crystal; space group; case; method; ¹⁴N isotropic hyperfine coupling constant [MHz]; ¹⁴N anisotropic hyperfine constant b (A∥ = a + 2b) [MHz]; e²Qq/h (¹⁴N) [MHz]; N↑ − N↓ in the atom's Voronoi cell [electrons]
wurtzite aluminum nitride; P6₃mc, #186; pair made of a N-site vacancy and a substitutional Ge impurity at the Al site, charge +1, spin 1/2, about Cs symmetry, nucleus: N with 3 Al at 1.89 to 1.91 Å and 1 Ge at 1.93 Å, 1.93 Å from the atom with the most spin; PBEsol on HSE06 geometries; 18.5; 2.88; 1.58; 0.060